{"compound": "Ca3Pd4Zn4", "space_group": "Immm", "method": "r²SCAN", "ε′(633 nm)": -10, "optical dielectric constant (imaginary part, 633 nm)": 12}
{"compound": "La3RuIn", "space_group": "P21/m", "method": "r²SCAN", "interband contribution to ε2 at 0.5 eV": 54, "interband contribution to ε2 at 0.75 eV": 44, "interband contribution to ε2 at 1 eV": 34, "interband contribution to ε2 at 1.25 eV": 28, "interband contribution to ε2 at 1.5 eV": 25, "interband contribution to ε2 at 2 eV": 23}
{"compound": "Ca6HN6V2", "space_group": "No. 148", "method": "r²SCAN", "E_above_hull [meV per atom]": 0.0, "cohesive energy Ec [eV atom⁻¹]": 4.77, "ρ_calc [g/cm3]": 3.22}
{"compound": "CsAsS", "space_group": "C2/m", "method": "r2SCAN+rVV10", "S 3p-band center vs. VBM (occupied states) [eV]": -2.16}
{"compound": "Fe2O7Zn3", "space_group": "No. 36", "method": "r2SCAN+U", "B/G": 2.49, "vl [km/s]": 6.73, "transverse wave speed cT [km/s]": 3.45, "Debye sound velocity vD [km/s]": 3.86, "Debye temperature (ΘD) [K]": 535, "amorphous limit of the lattice thermal conductivity [W/m·K]": 1.6}
{"compound": "CaSbF6", "space_group": "R-3", "method": "r²SCAN", "magnetic moment [μB/atom]": 0.00}
{"compound": "AlCa2FO9Si2Ti", "space_group": "No. 1", "method": "r²SCAN", "second-order elastic constant C44 [GPa]": 82.9, "second-order elastic constant C55 [GPa]": 67.3, "second-order elastic constant C66 [GPa]": 95.2, "second-order elastic constant C14 [GPa]": -1.3, "second-order elastic constant C15 [GPa]": 37.7, "second-order elastic constant C16 [GPa]": -37.3}
{"compound": "LiO8Pu2Sc", "space_group": "No. 65", "method": "r²SCAN", "me* (DOS) [m_e]": 8.3, "Nc at 300 K [cm^-3]": 6e+20, "energy offset of the next same-spin conduction band [eV]": 0.11, "effective mass of holes [m_e]": 3.0, "hole density-of-states effective mass [m_e]": 10, "effective valence band density of states (300 K) [cm^-3]": 8.4e+20}
{"compound": "La7PCl12", "space_group": "R-3", "method": "r2SCAN+rVV10", "nearest-neighbour bond length d(La–P) [Å]": 2.77, "nearest-neighbour bond length d(La–Cl) [Å]": 2.85}
{"compound": "F8Fe2Mn", "space_group": "No. 121", "method": "r2SCAN+U", "EFG tensor eigenvalue Vzz for Mn [×10²¹ V/m²]": 3.46, "(Vxx − Vyy)/Vzz at the Mn site": 0.00, "magnitude of the Mn quadrupole coupling constant [MHz]": 27.6, "max. NQR freq. (Mn) [MHz]": 8.29, "EFG tensor eigenvalue Vzz for Fe [×10²¹ V/m²]": -2.87, "(Vxx − Vyy)/Vzz at the Fe site": 0.39}
{"compound": "C26H26Cd2N4O10", "space_group": "P-1", "method": "r2SCAN+rVV10", "formation energy [eV atom⁻¹]": -0.39}
{"compound": "Cl2NbRb5S4", "space_group": "No. 38", "method": "r2SCAN+rVV10", "Cl 3p-band center vs. VBM (occupied states) [eV]": -1.98}